Computed values

According to DFT-PBEsol, SrPd2As2(100) [I4/mmm, no. 139] (4.4 Å thick film) (remark: doubtful) has a WF of 3.82 eV.
At the DFT (LDA) level, Bi on the Te site in a sheet of MoSTe (on 1 of 12 sublattice sites) (remark: doubtful) shows a WF of 5.83 eV.
According to DFT (LDA), a film, in (110) orientation, of NiW (thickness ≈ 9 Å, Pt substituted for the outermost W) has a WF of 5.35 eV.
At the vdW-DF-C09 level, TiNiGe(001) [Pnma, no. 62] (7.1 Å thick film) shows a WF of 3.82 eV.
According to optB88-vdW, the (0001) surface of alpha-Ti [P63/mmc] (11.3 Å film) has a WF of 4.70 eV. Measurements on the (0001) surface of Ti (P63/mmc) find a work function of 4.45 eV (hcp, (0001) face).
At the r²SCAN+D3(BJ) level, an isolated sheet of ZrTiSe4 [P2/m, no. 10] (2 monolayers) shows a WF of 5.48 eV.
According to PW91, HfZrSi2(010) [P2_1/m, no. 11] (7.6 Å thick film) has a WF of 3.32 eV.
According to DFT-PBE, PbSiGe2(11-20) [P3m1, no. 156] (8.5 Å thick film) has a WF of 4.15 eV.
At the DFT-PBEsol level, the (11-20) surface of ScInN2 [R-3m] (4.9 Å film) shows a WF of 4.06 eV.
At the DFT (LDA) level, the (001) surface of CaGe [Cmcm] (15.7 Å film) shows a WF of 3.50 eV.
According to DFT-PBE, a neutral W vacancy in a sheet of WMoSe4 (36-atom supercell) (remark: doubtful) has a WF of 4.85 eV.
According to DFT-PBE, C40 TaGe2(0001) (11.2 Å thick film) has a WF of 4.19 eV.